Simulation summary

rev-vdW-DF2//r²SCAN+rVV10 predicts that the reaction O-H* + Ru(chd)(CO)3 → O-Ru(CO)3(chd·H)* (Ru(chd)(CO)3 = tricarbonyl(1,3-cyclohexadiene)ruthenium) on methylated amorphous SiO2 (a model of SiOCH), with 2.8 Si-CH3 and 1.4 OH per nm² (1.45 nm² cell) (remark: not checked against measurements; one patch of a glass that a learned potential made; the slab may have a lower form) has a ΔE_rxn (separated reactants → adsorbed products) of -0.31 eV.

r²SCAN + one-dimensional multiphonon theory with HSE06 coupling gives N on Si's site in beta-Si3N4 (space group P63/m) (net spin 0 μB at charge -1 and 1 μB at charge -2) (remark: depends on where the coupling is taken; such values missed their lab check badly, and real capture can be far faster) an electron-capture cross section of the -1 charge state at 300 K, direct multiphonon process of 5.6e-23 cm².

r2SCAN meta-GGA predicts that ZrPt (space group Cmcm) (axes a < c < b) (remark: the lattice has imaginary phonons at 295 K in one or more functionals) has a cell parameter a of 3.442 Å, a cell parameter along the b axis of 10.398 Å and a c-axis lattice parameter of 4.280 Å.

r²SCAN molecular dynamics gives the recoil ejection of O from the surface of bare amorphous HfO2 (kick along the outward normal to the O atom, which has 2 O-Hf bonds to the surface and is outermost, 1.19 nm² cell at 0 K, one trajectory after a recoil of 10.46 eV) (remark: a learned potential made the glass) an O restoring force (t = 4.93 fs) of 5.39 eV/Å, an O restoring force (t = 10.66 fs) of 5.84 eV/Å, an O restoring force (t = 16.67 fs) of 3.75 eV/Å, an O restoring force (t = 25.9 fs) of 1.53 eV/Å, an O restoring force (t = 36.91 fs) of 0.99 eV/Å and an O restoring force (t = 49.61 fs) of 0.60 eV/Å.

r2SCAN meta-GGA predicts that (111) cleavage with N replacing Si atoms at the fracture plane in silicon (space group Fd-3m, no. 227) (1.95 N per nm² or 1 per 4 primitive cells of the plane, neutral cell, cut between atomic planes 2.36 Å apart, with N on the relaxed surface after cleaving) (remark: may depend on the slab's thickness; may be a surface state) has a vacuum-referenced binding energy of the highest occupied state of the N-bearing face of 4.86 eV.

B2GP-PLYP-D3(BJ)//ωB97X-D3(BJ) predicts that the gas-phase dissociative electron attachment e⁻ + BMeF → BF + CH3⁻ (remark: not checked against measurements) has a thermochemical threshold at 0 K of 2.21 eV.

r²SCAN+rVV10 on r²SCAN geometries predicts that one impact of a neutral 14.3 eV Xe atom on clean Pt(111) (incident at 45° from the normal, on a line that passes 0.89 Å from Pt at the top and 1.11 Å from Pt at the top, slab at 0 K, at the moment of the greatest force on the projectile) (remark: not checked against measurements; one trajectory, not a mean) has a relative potential energy (reference: substrate at rest, projectile far from the surface) of 6.45 eV.

r2SCAN meta-GGA gives Bi-substituted SiGe (F-43m, 3.7% Bi occupancy on the Si site, 8.7×10²⁰ cm⁻³) (ordered alloy, periodic array of neutral dopants, at the undoped r2SCAN lattice, no spin-orbit coupling) (remark: the same calculation in HSE06 missed its lab check) a calculated bandgap shift upon doping, measured between the host-like band edges of -0.050 eV.

r²SCAN+rVV10 predicts that the 8-formula-unit anatase TiO2 cell containing 1 B_Ti and 1 F_O (lowest arrangement found, stress-free, space group P1) (remark: not checked against measurements) has an avg. bond distance for B of 1.379 Å, a shortest bond distance involving boron of 1.364 Å, an effective co-ordination number of boron of 3, a maximum deviation of boron from its ideal crystallographic position of 1.13 Å, an avg. bond distance for Ti of 1.934 Å and a shortest bond distance involving titanium of 1.799 Å.

PBE0-D3(BJ)//ωB97X-D3(BJ) predicts that AsF⁺ formation from gas-phase AsFBr (e⁻ + AsFBr → AsF⁺ + Br + 2e⁻) (remark: not checked against measurements) has a thermochemical threshold at 0 K of 12.21 eV.

LC-ωPBE-D3(BJ)/SMD//B3LYP-D4 predicts that the wet-etch step in which aqueous HF cleaves the Ge-H bond of SiGe (modeled as the cluster GeH(SiH3)F-H) (3 further explicit waters, etchant at 1 mol/L, associative path) (remark: this method missed its lab check; ωB97M-V's barriers for Ge and SiGe are far above those from measured etch rates) has a Δ‡G at 25 °C (greatest increase from the reactants or any preceding local minimum) of 128.7 kJ mol⁻¹ and a base-10 logarithm of the per-bond Eyring rate in s⁻¹ at 25 °C and an etchant concentration of 1 mol L⁻¹ of -9.8.

PBE0-D3(BJ) predicts that the gas-phase reaction ZrI4 + H2S → ZrI3(SH) + HI (remark: not checked against measurements; the saddle lies below the separated products; the barrier from the reactants' complex may be much higher) has a one-step enthalpic barrier at 298 K, measured from the isolated reactants of 48.9 kJ mol⁻¹ and an activation entropy ΔS‡ at 298 K and 1 bar, elementary step, referenced to the isolated reactants of -131 J/(mol K).

B2GP-PLYP-D3(BJ)//ωB97X-D3(BJ) predicts that the gas-phase ion-pair formation e⁻ + InH2Cl → InH2⁺ + Cl⁻ + e⁻ (remark: not checked against measurements) has a thermochemical threshold at 0 K of 7.31 eV.

rev-vdW-DF2 predicts that SiFI₃* → SiI₃* + F* on the Si-terminated tetragonal MoSi₂(112) surface (remark: not checked against measurements; an adsorbate has partly split) has a reaction energy at infinite separation of the adsorbed species of -0.28 eV.

r²SCAN ΔSCF gives an O atom (of a hydroxyl; neighbours In at 2.12 Å (which has 6 O), In at 2.13 Å (6 O); H at 0.963 Å; 0.96 Å from the defect) at interstitial H (charge +1; as a hydroxyl; nearest metals In at 2.6 Å, In at 2.7 Å, Ga at 3.0 Å, Ga at 3.0 Å and Zn at 3.4 Å) in glassy InGaZnO4 (remark: a learned potential made the glass; without the cell's charged background, about 0.2 eV higher per unit of positive charge) an O 1s core-level binding energy shift relative to the O average in the defect-free film of 0.75 eV.

r²SCAN+rVV10 gives a 3-atom titanium cluster supported on monolayer HfS2 in the 1T phase (lowest form found, unreacted with the surface) (remark: this method missed its lab check) an energy gain per atom on clustering of isolated adatoms (positive if clustering is favourable) of -0.09 eV, an E_detach (one atom to an isolated adatom) of 0.03 eV, a ΔE per atom relative to bulk metal of 0.82 eV and a cluster binding energy per atom with respect to atoms in vacuum (> 0 if bound) of 4.06 eV.

ωB97X-D3(BJ) predicts that gaseous POCl (name: chlorooxophosphorus) has a charge on the P atom from Hirshfeld population analysis (HPA) of 0.40 e, a charge on the O atom from Hirshfeld population analysis (HPA) of -0.31 e and a charge on the Cl atom from Hirshfeld population analysis (HPA) of -0.09 e.

B3LYP-D4/C-PCM gives the second transition state in the aqueous cleavage of the Si-N bond of SiF-NH at a corner of the cage Si4(NH)6, whose other corners bear H (a cluster model of silicon nitride) by OH⁻ (3 further explicit waters, etchant at 1 mol/L, associative path; at this point: H transfer) a Si(central)–N(leaving) bond length of 1.934 Å and an unsigned wavenumber of the imaginary mode of 1102 1/cm.

a collision-limit estimate on PBE0-D3(BJ) predicts that the gas-phase reaction VCl3(SH) → VCl3 + SH (remark: not checked against measurements) has an upper-limit estimate of log10(k∞ / s⁻¹) at T = 200 °C of -6.7, an upper-limit estimate of log10(k∞ / s⁻¹) at T = 300 °C of -2.5 and an upper-limit estimate of log10(k∞ / s⁻¹) at T = 400 °C of 0.4.

DD-PBE0 predicts that one added water molecule (whole or as two hydroxyls) in amorphous In-Ga oxide (In:Ga = 2:1) (at a site beside a void where it rests at charge 0 as two hydroxyls, with O bonded to Ga at 1.91 Å, In at 2.25 Å, and O bonded to In at 2.09 Å, In at 2.13 Å) (remark: a learned potential made the glass; not checked against measurements, and a related check on crystals missed; one site in one model) has an energy of two hydroxyls relative to the intact molecule of -0.75 eV.

DD-RSH-CAM + a hydrogenic model with r²SCAN's band mass gives a Br(O) center in wurtzite zinc oxide (space group P63mc, no. 186) (remark: the host's gap may be too wide; this method missed its lab check) a transition level ε(+1/0) measured from the VBM of 3.91 eV and a transition level ε(+1/0) measured down from the CBM of 0.03 eV.

CCSD(T)//ωB97X-D3(BJ) gives the OH⁺ + MoO2 + 2e⁻ fragmentation channel of gas-phase MoO2(OH) under electron impact (remark: not checked against measurements; some of this molecule's thresholds have a large triples correction) a thermochemical threshold at 0 K of 17.86 eV.

B3LYP-D4/C-PCM with no outer waters predicts that the [Pd(NH3)3(H2O)]²⁺ complex in water (square planar, singlet) has a shortest bond length from Pd to ammonia of 2.030 Å, a longest bond length from Pd to ammonia of 2.059 Å and a distance between palladium and the coordinated water oxygen of 2.097 Å.

r2SCAN meta-GGA predicts that an Al(Zr) center in monoclinic zirconia (in its lowest form at each charge) (remark: not checked against measurements) has a minimum eigenvalue of the elastic dipole tensor P(q = -1), electron chemical potential at the VBM (positive for a defect that expands the host) of -15.0 eV, a middle eigenvalue of the elastic dipole tensor, charge state -1, EF at the valence band maximum (positive for lattice expansion) of -4.4 eV and an elastic dipole tensor, max. principal value (q = -1, EF at VBM, > 0 for expansion) of -0.8 eV.